Computed values

With DFT-HSE06, we obtain for Br4 Mg1 Sc2 Te2 [C2/m] a calculated least direct gap of 1.82 eV.
Calculations on P1 Sn1 [P2/m] with r2SCAN+rVV10 yield a net moment of 0.00 μB per atom.
With r2SCAN+rVV10, we obtain for Ac1 C1 F2 Y1 [P3m1] an energy of formation of -2.54 eV per atom.
With DFT-PBEsol, we obtain for Zr2GaAl5 [Immm] a phonon-limited resistivity at 300 K along the best direction of 8.69 μΩ cm, a ratio of the highest to the lowest resistivity by direction of 2.24, a phonon-limited resistivity at 77 K by Ziman's formula of 1.09 μΩ cm, a rise of the phonon-limited resistivity with temperature at 300 K of 0.393 % per K, a Drude lifetime of the electrons at 300 K of 23.4 fs and a plasma energy in PBEsol of 4.41 eV.
With r2SCAN, averaged at 300 K, we obtain for Ga2SiO5 [Pnma] a mean hole mass of 4.03 mₑ.
With r2SCAN+rVV10, we obtain for As2 Au1 Ge1 Te5 [P2/m] an energy of formation of 0.01 eV per atom.
With r2SCAN, averaged at 300 K, we obtain for YZnPO [R-3m] a mean hole mass of 0.496 mₑ.
With DFT-PBE, we obtain for Ca2 Cd2 N1 [P-3m1] a net moment of 0.00 μB per atom.
With DFT-r2SCAN, we obtain for ζ-Nb2O5 (temperature: 300) a share of the heat-carrying phonons' scattering that is by four-phonon collisions at 300 K by the Boltzmann equation in r2SCAN of 5 % and a free path beyond which half of the heat is carried at 300 K by the Boltzmann equation in r2SCAN of 28.6 nm.
Calculations on Ag1 Cu1 Lu2 Se4 [Pmn21] with r2SCAN+D4 yield a net moment of 0.00 μB per atom.
Calculations on N3 S1 Sc4 [P63/mmc] with DFT-r2SCAN yield a net moment of 0.00 μB per atom.
Calculations on Bi1 Ca2 O6 V1 [Cmc21] with DFT-r2SCAN yield a hydrostatic piezoelectric coefficient of 5.2 pC/N, a least principal strain coefficient in a field along the polar axis of -1.8 pC/N, a largest piezoelectric shear coefficient of 6.5 pC/N and a largest coupling of a shear thickness vibration of 0.9 %.